Computed values

crystal  case  theory  remark  result
defective BaTiO3 in the perovskite structure with 1 O vacancy and 2 Ti-site Er per 8 f.u.  most stable configuration found, fully relaxed, P1 symmetry, pseudocubic a ≤ b ≤ c  PBEsol on r²SCAN+rVV10 geometries  not checked against measurements  mean Born effective charge of Ti along a 5.47 e; mean Born effective charge of Ti along b 5.47 e; mean Born effective charge of Ti along c 4.87 e; mean Born effective charge of O along a -2.78 e; mean Born effective charge of O along b -2.79 e; mean Born effective charge of O along c -2.69 e
Sr4Ti3O10:Ba (Ruddlesden-Popper structure, 4 Ba in place of Sr per 2 f.u.)  lowest arrangement found, stress-free, space group Fmm2, the ideal Ruddlesden-Popper cell's axes a ≤ b  PBEsol on r²SCAN+rVV10 geometries  not checked against measurements  mean Born effective charge of Ti along a 6.84 e; mean Born effective charge of Ti along b 6.84 e; mean Born effective charge of Ti along c 6.03 e; mean Born effective charge of O along a -3.09 e; mean Born effective charge of O along b -3.09 e; mean Born effective charge of O along c -2.92 e
anatase TiO2:Ga,Sb (1 Ga and 1 Sb at Ti sites, 16-formula-unit cell)  most stable configuration found, fully relaxed, Pm symmetry, ideal anatase axes, a ≤ b  PBEsol on r²SCAN+rVV10 geometries  not checked against measurements  mean Born effective charge of Ti along a 6.32 e; mean Born effective charge of Ti along b 6.28 e; mean Born effective charge of Ti along c 5.57 e; mean Born effective charge of Sb along a 5.75 e; mean Born effective charge of Sb along b 5.87 e; mean Born effective charge of Sb along c 5.09 e